DFT results

Na4Co3IrTe8 (R-3m), on the lattice of Ag4Co3IrTe8 | HSE06 | computed band gap: 0.34 eV